With r²SCAN, we obtain for calcium metaborate(II) a mean phonon frequency ⟨ω⟩ for Ca atoms of 233 cm^-1, a mean phonon frequency ⟨ω⟩ for B atoms of 884 cm^-1 and a mean phonon frequency ⟨ω⟩ for O atoms of 556 cm^-1.
With r2SCAN+U, we obtain for AgFeO4 (P-1) a mean phonon frequency ⟨ω⟩ for Ag atoms of 158 cm^-1, a mean phonon frequency ⟨ω⟩ for Fe atoms of 279 cm^-1 and a mean phonon frequency ⟨ω⟩ for O atoms of 405 cm^-1.
With r2SCAN+rVV10, we obtain for fluorite-type strontium chloride a mean phonon frequency ⟨ω⟩ for Sr atoms of 108 cm^-1 and a mean phonon frequency ⟨ω⟩ for Cl atoms of 155 cm^-1.
Calculations on Ca$_3$Ir(CN)$_3$ (P6$_3$/m, No. 176) with r²SCAN yield a mean phonon frequency ⟨ω⟩ for Ca atoms of 176 cm^-1, a mean phonon frequency ⟨ω⟩ for Ir atoms of 136 cm^-1, a mean phonon frequency ⟨ω⟩ for C atoms of 730 cm^-1 and a mean phonon frequency ⟨ω⟩ for N atoms of 521 cm^-1.
With r²SCAN, we obtain for delta-bismuth triborate a mean phonon frequency ⟨ω⟩ for Bi atoms of 97 cm^-1, a mean phonon frequency ⟨ω⟩ for B atoms of 839 cm^-1 and a mean phonon frequency ⟨ω⟩ for O atoms of 578 cm^-1.
Calculations on PbHoCuSe$_3$ (Pnma, No. 62) with r²SCAN yield a mean phonon frequency ⟨ω⟩ for Pb atoms of 46 cm^-1, a mean phonon frequency ⟨ω⟩ for Ho atoms of 99 cm^-1, a mean phonon frequency ⟨ω⟩ for Cu atoms of 112 cm^-1 and a mean phonon frequency ⟨ω⟩ for Se atoms of 135 cm^-1.
With r2SCAN+rVV10, we obtain for Ba$_3$Sc$_2$Bi$_4$ (C2/m, No. 12) a mean phonon frequency ⟨ω⟩ for Ba atoms of 72 cm^-1, a mean phonon frequency ⟨ω⟩ for Sc atoms of 184 cm^-1 and a mean phonon frequency ⟨ω⟩ for Bi atoms of 68 cm^-1.
Calculations on Ba2CuTeO6 (P-1, No. 2) with r²SCAN yield a mean phonon frequency ⟨ω⟩ for Ba atoms of 99 cm^-1, a mean phonon frequency ⟨ω⟩ for Cu atoms of 199 cm^-1, a mean phonon frequency ⟨ω⟩ for Te atoms of 253 cm^-1 and a mean phonon frequency ⟨ω⟩ for O atoms of 393 cm^-1.
Calculations on CuIn2PS2 (I-4m2) with r²SCAN yield a phonon band centre of 192 cm^-1, a Debye temperature from the first moment of the phonon density of states of 369 K, a largest phonon DOS gap of 45 cm^-1, an energy of zero-point lattice vibrations of 35.8 meV/atom and a constant-volume specific heat (Cv, 298 K) of 0.352 J/g·K.
With r2SCAN+rVV10, we obtain for Nd$_2$(C$_3$H$_2$O$_6$)$_3$·6H$_2$O (R32, No. 155) a mean phonon frequency ⟨ω⟩ for Nd atoms of 147 cm^-1, a mean phonon frequency ⟨ω⟩ for H atoms of 1668 cm^-1, a mean phonon frequency ⟨ω⟩ for C atoms of 964 cm^-1 and a mean phonon frequency ⟨ω⟩ for O atoms of 485 cm^-1.
Calculations on ordered Hf$_{0.5}$Zr$_{0.5}$O$_2$ (I4$_1$md, No. 109) with r²SCAN yield a mean phonon frequency ⟨ω⟩ for Hf atoms of 147 cm^-1, a mean phonon frequency ⟨ω⟩ for Zr atoms of 215 cm^-1 and a mean phonon frequency ⟨ω⟩ for O atoms of 453 cm^-1.
With r²SCAN, we obtain for CsCl-type RuSi (Pm-3m) a mean phonon frequency ⟨ω⟩ for Ru atoms of 201 cm^-1 and a mean phonon frequency ⟨ω⟩ for Si atoms of 301 cm^-1.
With r2SCAN+rVV10, we obtain for C$_4$H$_{10}$CdCl$_4$F$_6$N$_2$ (C2/c, No. 15) a mean phonon frequency ⟨ω⟩ for N atoms of 709 cm^-1, a mean phonon frequency ⟨ω⟩ for H atoms of 1736 cm^-1, a mean phonon frequency ⟨ω⟩ for Cd atoms of 104 cm^-1, a mean phonon frequency ⟨ω⟩ for C atoms of 923 cm^-1, a mean phonon frequency ⟨ω⟩ for Cl atoms of 146 cm^-1 and a mean phonon frequency ⟨ω⟩ for F atoms of 373 cm^-1.
Calculations on zinc-blende ZnO with r²SCAN yield a mean phonon frequency ⟨ω⟩ for Zn atoms of 184 cm^-1 and a mean phonon frequency ⟨ω⟩ for O atoms of 453 cm^-1.
Calculations on Y3ScS6 (R-3) with r²SCAN yield a mean phonon frequency ⟨ω⟩ for Y atoms of 145 cm^-1, a mean phonon frequency ⟨ω⟩ for Sc atoms of 211 cm^-1 and a mean phonon frequency ⟨ω⟩ for S atoms of 230 cm^-1.
With r2SCAN+rVV10, we obtain for ordered In$_{0.25}$Al$_{0.75}$Te (P6$_3$mc, No. 186) a mean phonon frequency ⟨ω⟩ for In atoms of 116 cm^-1, a mean phonon frequency ⟨ω⟩ for Al atoms of 266 cm^-1 and a mean phonon frequency ⟨ω⟩ for Te atoms of 100 cm^-1.
With r²SCAN, we obtain for CsCl-type RhIn (Pm-3m) a mean phonon frequency ⟨ω⟩ for Rh atoms of 131 cm^-1 and a mean phonon frequency ⟨ω⟩ for In atoms of 143 cm^-1.
With r²SCAN, we obtain for CuRhGeS$_4$ (Imma, No. 74) a mean phonon frequency ⟨ω⟩ for Cu atoms of 129 cm^-1, a mean phonon frequency ⟨ω⟩ for Rh atoms of 210 cm^-1, a mean phonon frequency ⟨ω⟩ for Ge atoms of 180 cm^-1 and a mean phonon frequency ⟨ω⟩ for S atoms of 299 cm^-1.
With r²SCAN, we obtain for Mo$_3$Al$_8$ (C2/m, No. 12) a mean phonon frequency ⟨ω⟩ for Mo atoms of 206 cm^-1 and a mean phonon frequency ⟨ω⟩ for Al atoms of 299 cm^-1.
With r²SCAN, we obtain for ScGaS$_3$ (Pnma, No. 62) a mean phonon frequency ⟨ω⟩ for Sc atoms of 210 cm^-1, a mean phonon frequency ⟨ω⟩ for Ga atoms of 180 cm^-1 and a mean phonon frequency ⟨ω⟩ for S atoms of 252 cm^-1.
With r²SCAN, we obtain for CaTiTeO$_6$ (P312, No. 149) a mean phonon frequency ⟨ω⟩ for Ca atoms of 194 cm^-1, a mean phonon frequency ⟨ω⟩ for Ti atoms of 311 cm^-1, a mean phonon frequency ⟨ω⟩ for Te atoms of 248 cm^-1 and a mean phonon frequency ⟨ω⟩ for O atoms of 461 cm^-1.
With r²SCAN, we obtain for AgBi$_2$S$_3$Cl (P2$_1$/m, No. 11) a mean phonon frequency ⟨ω⟩ for Ag atoms of 56 cm^-1, a mean phonon frequency ⟨ω⟩ for Bi atoms of 74 cm^-1, a mean phonon frequency ⟨ω⟩ for S atoms of 206 cm^-1 and a mean phonon frequency ⟨ω⟩ for Cl atoms of 131 cm^-1.
With r2SCAN+rVV10, we obtain for Bi$_2$Sn$_2$Te$_5$ (P$\bar{3}$m1, No. 164) a phonon band centre of 85 cm^-1, a Debye temperature from the first moment of the phonon density of states of 163 K, a largest phonon DOS gap of 0 cm^-1, an energy of zero-point lattice vibrations of 15.8 meV/atom and a constant-volume specific heat (Cv, 298 K) of 0.171 J/g·K.
With r²SCAN, we obtain for CaSnO3 (R-3) a mean phonon frequency ⟨ω⟩ for Ca atoms of 231 cm^-1, a mean phonon frequency ⟨ω⟩ for Sn atoms of 210 cm^-1 and a mean phonon frequency ⟨ω⟩ for O atoms of 430 cm^-1.
Calculations on Ba$_2$PtHfO$_6$ (Fm$\bar{3}$m, No. 225) with r²SCAN yield a mean phonon frequency ⟨ω⟩ for Ba atoms of 113 cm^-1, a mean phonon frequency ⟨ω⟩ for Pt atoms of 203 cm^-1, a mean phonon frequency ⟨ω⟩ for Hf atoms of 166 cm^-1 and a mean phonon frequency ⟨ω⟩ for O atoms of 412 cm^-1.
Calculations on Rh$_2$Si (Pnma, No. 62) with r²SCAN yield a mean phonon frequency ⟨ω⟩ for Rh atoms of 168 cm^-1 and a mean phonon frequency ⟨ω⟩ for Si atoms of 302 cm^-1.
With r2SCAN+U, we obtain for PbCo$_2$(HPO$_3$)$_3$ (Cm, No. 8) a mean phonon frequency ⟨ω⟩ for Pb atoms of 65 cm^-1, a mean phonon frequency ⟨ω⟩ for Co atoms of 199 cm^-1, a mean phonon frequency ⟨ω⟩ for H atoms of 1473 cm^-1, a mean phonon frequency ⟨ω⟩ for P atoms of 582 cm^-1 and a mean phonon frequency ⟨ω⟩ for O atoms of 473 cm^-1.
Calculations on ZrSn$_2$O$_6$ (P$\bar{3}$1m, No. 162) with r²SCAN yield a mean phonon frequency ⟨ω⟩ for Zr atoms of 209 cm^-1, a mean phonon frequency ⟨ω⟩ for Sn atoms of 214 cm^-1 and a mean phonon frequency ⟨ω⟩ for O atoms of 449 cm^-1.
Calculations on CuAl$_2$Cr$_3$S$_8$ (R3m, No. 160) with r²SCAN yield a mean phonon frequency ⟨ω⟩ for Cu atoms of 131 cm^-1, a mean phonon frequency ⟨ω⟩ for Al atoms of 300 cm^-1, a mean phonon frequency ⟨ω⟩ for Cr atoms of 238 cm^-1 and a mean phonon frequency ⟨ω⟩ for S atoms of 280 cm^-1.
With r²SCAN, we obtain for BiIrSe (P2$_1$3, No. 198) a mean phonon frequency ⟨ω⟩ for Bi atoms of 120 cm^-1, a mean phonon frequency ⟨ω⟩ for Ir atoms of 136 cm^-1 and a mean phonon frequency ⟨ω⟩ for Se atoms of 187 cm^-1.
With r2SCAN+rVV10, we obtain for SnH$_5$C$_2$PO$_3$ (Cc, No. 9) a mean phonon frequency ⟨ω⟩ for Sn atoms of 124 cm^-1, a mean phonon frequency ⟨ω⟩ for H atoms of 1631 cm^-1, a mean phonon frequency ⟨ω⟩ for C atoms of 738 cm^-1, a mean phonon frequency ⟨ω⟩ for P atoms of 607 cm^-1 and a mean phonon frequency ⟨ω⟩ for O atoms of 480 cm^-1.
Calculations on quadruple perovskite TbCu3Fe4O12 with r2SCAN+U yield a mean phonon frequency ⟨ω⟩ for Tb atoms of 97 cm^-1, a mean phonon frequency ⟨ω⟩ for Cu atoms of 270 cm^-1, a mean phonon frequency ⟨ω⟩ for Fe atoms of 253 cm^-1 and a mean phonon frequency ⟨ω⟩ for O atoms of 443 cm^-1.